With r²SCAN+rVV10, we obtain for K4MnNb2Te8 (P-1) a shear modulus of elasticity of 5 GPa and a modulus of elasticity in tension of 14 GPa.
With DFT-r2SCAN, we obtain for tetragonal LiSm2CuO2Se2 (P-4m2) a shear modulus of elasticity of 44 GPa and a modulus of elasticity in tension of 111 GPa.
With DFT-r2SCAN, we obtain for orthorhombic CaYAlO4 (Pnma) a shear modulus of elasticity of 66 GPa and a modulus of elasticity in tension of 170 GPa.
Calculations on rhombohedral Ca5Cd2O7 (R-3m) with r²SCAN+rVV10 yield a shear modulus of elasticity of 70 GPa and a modulus of elasticity in tension of 178 GPa.
With r²SCAN+rVV10, we obtain for tetragonal SrTe2 (I4/mcm) a shear modulus of elasticity of 23 GPa and a modulus of elasticity in tension of 57 GPa.
With DFT-r2SCAN, we obtain for orthorhombic Cs2B3C13 (Pmm2) a shear modulus of elasticity of 55 GPa and a modulus of elasticity in tension of 139 GPa.
Calculations on K6FeW2O12 (C2/m) with r²SCAN+U yield a shear modulus of elasticity of 11 GPa and a modulus of elasticity in tension of 31 GPa.
With DFT-r2SCAN, we obtain for Dion–Jacobson phase CsSr2Nb3O10 a shear modulus of elasticity of 54 GPa and a modulus of elasticity in tension of 137 GPa.
Calculations on rhombohedral TiOsO3 (R-3) with r²SCAN+U+rVV10 yield a shear modulus of elasticity of 88 GPa and a modulus of elasticity in tension of 236 GPa.
Calculations on cubic Cd2SiO4 (Fd-3m) with r²SCAN+rVV10 yield a shear modulus of elasticity of 61 GPa and a modulus of elasticity in tension of 165 GPa.
Calculations on cubic LiMgAu (F-43m) with DFT-r2SCAN yield a shear modulus of elasticity of 11 GPa and a modulus of elasticity in tension of 31 GPa.
Calculations on CuReO4 (Cmcm) with r²SCAN+U yield a shear modulus of elasticity of 15 GPa and a modulus of elasticity in tension of 39 GPa.
With DFT-r2SCAN, we obtain for Ti2TaNb2O7(PO4)3 (P1) a shear modulus of elasticity of 80 GPa and a modulus of elasticity in tension of 196 GPa.
Calculations on tetragonal ScNi4Ge2 (P4_2/mnm) with DFT-r2SCAN yield a shear modulus of elasticity of 60 GPa and a modulus of elasticity in tension of 161 GPa.
Calculations on orthorhombic La2Cu2O5 (Cmcm) with r²SCAN+U+rVV10 yield a shear modulus of elasticity of 61 GPa and a modulus of elasticity in tension of 160 GPa.
With DFT-r2SCAN, we obtain for rhombohedral Ag4ScSn3Te8 (R-3m) a shear modulus of elasticity of 23 GPa and a modulus of elasticity in tension of 61 GPa.
Calculations on triclinic Cu2NiTcO4 (P-1) with r²SCAN+U yield a shear modulus of elasticity of 49 GPa and a modulus of elasticity in tension of 133 GPa.
Calculations on orthorhombic LaTiNbO6 (P2_12_12_1) with DFT-r2SCAN yield a shear modulus of elasticity of 77 GPa and a modulus of elasticity in tension of 201 GPa.
With r²SCAN+U, we obtain for Magnéli phase Ti7O13 a shear modulus of elasticity of 93 GPa and a modulus of elasticity in tension of 242 GPa.
With r²SCAN+rVV10, we obtain for monoclinic Tl(IO3)(SeO4) (P2_1) a shear modulus of elasticity of 20 GPa and a modulus of elasticity in tension of 51 GPa.
Calculations on orthorhombic TiGe (Pnma) with DFT-PBEsol yield a shear modulus of elasticity of 81 GPa and a modulus of elasticity in tension of 203 GPa.
With DFT-r2SCAN, we obtain for hexagonal K2Zr3Pd9P7 (P-6) a shear modulus of elasticity of 57 GPa and a modulus of elasticity in tension of 148 GPa.
With DFT-r2SCAN, we obtain for cubic Hf4BN3 (Pm-3m) a shear modulus of elasticity of 179 GPa and a modulus of elasticity in tension of 433 GPa.
Calculations on monoclinic Co2SiP (C2/m) with DFT-r2SCAN yield a shear modulus of elasticity of 127 GPa and a modulus of elasticity in tension of 316 GPa.